Compound & Case & Method & Remark & Result \\
\hline
monoclinic HfO2 & Ba_{Hf}–Cu_{i}, in its lowest form at each charge & HSE & not checked against measurements & relaxation volume (charge -1, Fermi level at the valence band top) 23.2 Å³; relaxation volume (charge -1, Fermi level at the conduction band bottom) 23.1 Å³; slope of the formation energy with tensile biaxial strain in the (001) plane (charge -1, Fermi level at the valence band top) -526 meV/%; slope of the formation energy with tensile strain under uniaxial stress along [100] (charge -1, Fermi level at the valence band top) -190 meV/% \\
theta-Al2O3 & Pt_{i}, in the lowest form on its migration path & HSE & not checked against measurements & relaxation volume (charge 0) 19.3 Å³ \\